DFT results

## antiperovskite Ca3SnO in Pm-3m, -0.75% equibiaxial strain in (111)
HSE06 results
lowest Γ-point phonon frequency excluding acoustic modes (imaginary reported as negative): 112.5 cm-1

## Pb3S2Se in I4/mmm
r2SCAN results
ΔHf: -0.67 eV/atom